PbO, sheet, +1.5% uniaxial strain in its plane, at right angles to a shortest lattice vector / HSE06 / IP: 5.2 eV